Task: estimate the PBEsol result for Si5C [P3m1] (+1.6% biaxial strain in the (0001) plane, other dimensions held).
Answer: density of states within about 0.2 eV of the Fermi level 0.122 states/eV per atom, energy relative to the unstrained cell 5.438 meV/atom and mean in-plane stress, positive in tension 3.210 GPa

Q: What does r²SCAN+D3(BJ) give for orthorhombic Ag1 Al1 Mg1 [Cmcm, no. 63] (remark: doubtful: it includes the strain energy of another functional's geometry)?
A: The energy of formation is -0.10 eV/atom.

Task: estimate the PBEsol result for rhombohedral Al1 Mg2 Zn3 [R-3m, no. 166] (biaxial ε_∥ = +1.6%, (0001) plane).
Answer: calculated band gap 0.00 eV

Q: What does vdW-DF give for trigonal La2 Rh1 [P-3m1, no. 164]?
A: The density of states within about 0.2 eV of the Fermi level is 1.127 states/eV per atom, the mean Fermi velocity is 3.322 10⁵ m/s, the Drude plasma energy (mean over directions) is 3.623 eV, the Drude plasma energy (in the basal plane) is 3.651 eV, the Drude plasma energy (along c) is 3.565 eV and the resistivity times mean free path, ρλ (mean over directions) is 15.46 10⁻¹⁶ Ω m².

Q: What does PBEsol give for orthorhombic Ge3 Ti2 Zn1 [Amm2, no. 38] (biaxial ε_∥ = -2%, (100) plane) (remark: without LO-TO splitting)?
A: The top optical phonon is 319 cm-1.

Task: estimate the r2SCAN result for tetragonal Al1 Ta4 W5 [P4/mmm, no. 123] ((001) biaxial strain, ε_∥ = +1%, ε_⊥ = 0) (remark: without LO-TO splitting).
Answer: top optical phonon 337 cm-1

Task: estimate the PBEsol result for rhombohedral Ni1 Pd1 Sn4 [R-3m, no. 166].
Answer: lowest optical phonon at the zone centre (negative if imaginary) 62.49 cm⁻¹

Q: What does PBEsol give for Ra2YBiO6 [C2/m]?
A: The static permittivity is 27.6.

Q: What does r2SCAN give for trigonal Al5 As5 Ga1 P1 [P3m1, no. 156] (biaxial ε_∥ = +2.4%, (0001) plane)?
A: The calculated smallest direct gap is 1.427 eV.

Task: estimate the HSE06 result for tetragonal Ag4 Nb1 [I4/m, no. 87].
Answer: density of states within about 0.2 eV of the Fermi level 0.701 states/eV per atom, shear modulus (Hill average) 32.47 GPa, Young's modulus (Hill average) 89.27 GPa, elastic constant C11 152.8 GPa, elastic constant C12 93.57 GPa and elastic constant C13 106.2 GPa

Task: estimate the r2SCAN result for hexagonal Al2 Cu1 Rh1 [P63mc, no. 186].
Answer: volume 14.3 Å³/atom

Task: estimate the LDA result for triclinic Al1 Cd1 Na1 S1 Se3 Zn1 [P1, no. 1].
Answer: energy of mixing from NaCd2AlSe3S and NaZn2AlSe3S in the Cm structure -4.263 meV/atom

Task: estimate the r2SCAN result for monoclinic Pb1 S1 Se1 Sn1 [P2/m, no. 10] ((010) biaxial strain, ε_∥ = +1.6%, ε_⊥ = 0) (remark: without LO-TO splitting).
Answer: top optical phonon 198 cm-1

Task: estimate the PBEsol result for tetragonal Cl6 Ge1 K2 [I4/m, no. 87] (remark: doubtful).
Answer: hole mass (harmonic mean over directions) 1.979 m_e

Q: What does LDA give for monoclinic Ag2 Cd1 S3 Si1 Te1 [Cm, no. 8]?
A: The hole mass (harmonic mean over directions) is 0.777 m_e.

Q: What does r2SCAN give for tetragonal Nb1 Sc1 Si1 [P4/nmm, no. 129]?
A: The lattice constant a is 3.898 Å, the lattice constant c is 7.343 Å, the density is 4.940 g/cm³, the mean distance to the nearest neighbour is 2.764 Å and the mean distance from Nb to its 8 nearest neighbours is 2.741 Å.

Task: estimate the HSE06 result for orthorhombic Mo3 Ru1 [Immm, no. 71] (remark: without LO-TO splitting).
Answer: top optical phonon 240 cm-1

Q: What does r2SCAN give for Ca2OSe [I-42d]?
A: The lowest optical phonon at the zone centre (negative if imaginary) is 77.60 cm⁻¹.

Task: estimate the LDA result for MgHgZn2S4 [R3m] (+2.4% biaxial strain in the (0001) plane).
Answer: energy relative to the unstrained cell 9.043 meV/atom and mean in-plane stress, positive in tension 2.779 GPa

Task: estimate the r2SCAN result for rhombohedral Al1 Bi1 F6 [R-3, no. 148].
Answer: static permittivity 9.0

Task: estimate the HSE06 result for Be2Sn2P3Bi [C2].
Answer: calculated smallest direct gap 0.913 eV

Q: What does revTPSS give for orthorhombic Sn1 Ta1 V2 [Cmcm, no. 63] (biaxial ε_∥ = -2.25%, (001) plane)?
A: The density of states within about 0.2 eV of the Fermi level is 0.889 states/eV per atom.

Q: What does PET-OMat-S (machine-learned potential) give for TiIrPtAu [Pmmm] (on the lattice of TiIrPtNi) (remark: without LO-TO splitting)?
A: The top optical phonon is 263 cm-1.

Task: estimate the PBEsol+D3(BJ) result for orthorhombic Cd2 Hg1 Se4 Zn1 [Pmm2, no. 25].
Answer: mean electron mass 0.04 m_e